First-principles data

According to DFT (r2SCAN), the Σ49 (853)[-111] symmetric tilt grain boundary in fcc Al has a radius of the largest sphere that contains no nucleus of 2.26 Å.